First-principles data

When Hg4PoTe3 (Pm-3m) is calculated with RPA@r2SCAN, the ΔH_mix relative to HgPo (Fm-3m) and HgTe (Fm-3m) is 16.35 meV per atom.